Computed values

Compound & Symmetry & Case & Method & Remark & Result \\
\hline
intermetallic Pd6AuZn2 (001) surface & Fmmm & film thickness 12.0 Å & HSE06 & - & D(E) averaged from about 0.2 eV below to about 0.2 eV above E_F 0.339 states/eV per atom \\
intermetallic CrCo5 & - & (100)-cut slab, around 7 Å thick, {110} surface in the parent cubic setting, substitutional Rh on the outermost Co sites & PBEsol & doubtful & D(E) averaged from about 0.2 eV below to about 0.2 eV above E_F 1.394 states/eV per atom; spin polarisation near the Fermi level -29.79 %; highest spin magnetic moment among all atomic sites 1.430 μB \\
HfTe (hafnium telluride) & P4/nmm & - & rVV10 & - & D(E) averaged from about 0.2 eV below to about 0.2 eV above E_F 0.689 states/eV per atom; average Fermi velocity 3.135 10⁵ m/s \\
Au8Ag3 & - & (100) film, about 13 Å thick ({510} on the underlying cubic axes), with Pt for the outermost Au & r2SCAN & - & D(E) averaged from about 0.2 eV below to about 0.2 eV above E_F 0.283 states/eV per atom \\
Cu3Al4 & R3m & (11-20) surface, 6.8 Å film & SCAN+rVV10 & doubtful & D(E) averaged from about 0.2 eV below to about 0.2 eV above E_F 0.432 states/eV per atom \\
V4ZnAlC2 (vanadium zinc aluminum carbide) & P-6m2 & (11-20) surface plane, film thickness 7.2 Å & PBEsol & - & D(E) averaged from about 0.2 eV below to about 0.2 eV above E_F 0.829 states/eV per atom \\
CaSn2Bi2 & Cmcm & (001) surface, 4.6 Å film & HSE06 & - & D(E) averaged from about 0.2 eV below to about 0.2 eV above E_F 0.292 states/eV per atom \\
HfZr2N & Cmc21 & (100) surface, 6.4 Å film & r2SCAN & - & D(E) averaged from about 0.2 eV below to about 0.2 eV above E_F 0.834 states/eV per atom \\
intermetallic TiNbMnRu (110) surface & P4mm & film thickness 10.7 Å & r2SCAN & - & D(E) averaged from about 0.2 eV below to about 0.2 eV above E_F 0.643 states/eV per atom \\
ordered Hf1.5Ti0.5Pd (110) surface & P4mm & film thickness 4.6 Å & HSE06 & - & D(E) averaged from about 0.2 eV below to about 0.2 eV above E_F 0.706 states/eV per atom \\
intermetallic SrAu5Zn (100) surface & I-4m2 & film thickness 10.7 Å & r²SCAN+SOC & doubtful & D(E) averaged from about 0.2 eV below to about 0.2 eV above E_F 0.306 states/eV per atom \\
intermetallic Ta2Nb5 (10-11) surface & R-3m & film thickness 7.9 Å & r2SCAN & - & D(E) averaged from about 0.2 eV below to about 0.2 eV above E_F 1.203 states/eV per atom \\